Calculated properties

Ni$_{7}$BeC$_{32}$O$_{32}$ (space group R3, #146); r2SCAN+rVV10; atomic volume: 15.8 Å³/atom